Calculated properties

According to HSE06+D3(BJ), bismuth sulfochloride in No. 156 has a lowest optical phonon frequency at Γ (imaginary shown as negative) of 104.1 cm^-1. At the DFT (r2SCAN) level, Rh4As4Se3S in No. 146 shows a hole conductivity effective mass (directional harmonic mean) of 0.376 m₀, a highest zone-center phonon frequency of the computed cell of 347.6 cm^-1 and a mixing energy relative to RhAsS and RhAsSe in the P213 structure of 8.823 meV per atom. According to B1WC, Na3BrF2 in P-3m1 has a calculated band gap Eg of 3.87 eV. At the r²SCAN+rVV10 level, ScInSb2S6 in No. 160 shows a hole conductivity effective mass (directional harmonic mean) of 0.675 m₀. At the r²SCAN+rVV10 level, PdSiS3 in No. 12 shows an electron effective mass m* of 0.55 m₀. According to DFT (PBEsol), Sn2GeSi in No. 5 (+1.2% uniaxial deformation along [100]) has a lowest optical phonon frequency at Γ (imaginary shown as negative) of 50.67 cm^-1. According to DFT (r2SCAN), Sn5S2Se2Te in R3m (+1.2% biaxial strain in the (10-10) plane) (remark: without LO-TO splitting) has a highest Γ-point phonon frequency of 219 cm^-1. According to rev-vdW-DF2, HgB2C8As8 in No. 164 has a formation energy from the elements of 1.37 eV per atom. At the DFT (r2SCAN) level, KNa2YCl6 in No. 146 (remark: doubtful) shows an electron effective mass m* of 5.76 m₀. At the B3LYP level, C5P4 in No. 161 (pressure: 1 GPa) shows a calculated minimum vertical band gap of 3.685 eV. At the MS2 level, NbRh2Cu in No. 123 shows a calculated band gap Eg of 0.00 eV. At the TASK level, rock-salt strontium oxide ((001) biaxial strain, ε = -1.6%) shows a calculated minimum vertical band gap of 4.963 eV. As measured, unstrained SrO (NaCl structure, Fm-3m) has a smallest direct gap of 5.79 eV (2 K, at X).